Calculated properties

[DFT-PBE] Ba2TiTaO6 (Cmmm): electronic DOS in a window of about ±0.4 eV centered on the Fermi energy = 0.217 states/eV per atom